Computed values

| compound | symmetry | system | theory | remark | result |
|---|---|---|---|---|---|
| Hf2ZrIn3 | - | (010) film, ~13 Å thick ({110} of the parent tetragonal lattice), outermost In replaced by Ga | PBEsol | - | mean NN distance 3.027 Å; vertical distance between the top and bottom atoms 10.74 Å; nearest-neighbour distance from a substitution site to the rest of the slab 2.992 Å |
| orthorhombic BaCaCdPAs(110) surface | Cmc2_1, #36 | 12.7 Å slab | r2SCAN | - | mean NN distance 2.768 Å; distance between the top and bottom atomic planes of the slab 11.90 Å; shortest nearest-neighbor distance 2.533 Å |
| monoclinic BiTeSe4 | P2/m, #10 | sheet, 1 monolayer | r2SCAN+D3(BJ) | - | mean NN distance 2.804 Å; vertical distance between the top and bottom atoms 3.439 Å; cell parameter a 3.923 Å; unit-cell parameter b 6.794 Å |
| orthorhombic NiO2F(110) surface | C222_1, #20 | 7.9 Å slab | PBEsol | - | mean NN distance 1.569 Å; distance between the top and bottom atomic planes of the slab 8.945 Å; shortest nearest-neighbor distance 1.242 Å |
| SrRuGa | P4/nmm | (101) surface, 3.8 Å film | r2SCAN | - | mean NN distance 2.582 Å; distance between the top and bottom atomic planes of the slab 3.537 Å; shortest nearest-neighbor distance 2.428 Å |
| orthorhombic BeCdSe2(110) surface | Pmc2_1, #26 | 13.5 Å slab | HSE06 | - | mean NN distance 2.304 Å; distance between the top and bottom atomic planes of the slab 11.55 Å; shortest nearest-neighbor distance 2.114 Å |
| cubic TiTaFeCo(110) surface | F-43m, #216 | 6.3 Å slab | r2SCAN | doubtful | mean NN distance 2.527 Å; distance between the top and bottom atomic planes of the slab 4.412 Å; shortest nearest-neighbor distance 2.441 Å |
| orthorhombic Mg5Sb(100) surface | Cmmm, #65 | 4.4 Å slab | r2SCAN | - | mean NN distance 3.102 Å; distance between the top and bottom atomic planes of the slab 2.934 Å; shortest nearest-neighbor distance 3.091 Å |
| monoclinic W2Ga2Al7(010) surface | C2/m, #12 | 12.2 Å slab | r2SCAN | - | mean NN distance 2.606 Å; distance between the top and bottom atomic planes of the slab 11.94 Å; shortest nearest-neighbor distance 2.575 Å |
| hexagonal FeCN2(11-20) surface | P6_3/mmc, #194 | 6.1 Å slab | PBEsol | not the ground state | mean NN distance 1.399 Å; distance between the top and bottom atomic planes of the slab 4.410 Å; shortest nearest-neighbor distance 1.224 Å |
| hexagonal Y2PdAs2(11-20) surface | P6_3mc, #186 | 4.2 Å slab | PBEsol | - | mean NN distance 2.696 Å; distance between the top and bottom atomic planes of the slab 2.351 Å; shortest nearest-neighbor distance 2.550 Å |
| SrCa2Pd2 | P4/mbm | (100) surface, 11.8 Å film | r2SCAN | - | mean NN distance 2.854 Å; distance between the top and bottom atomic planes of the slab 10.36 Å; shortest nearest-neighbor distance 2.691 Å |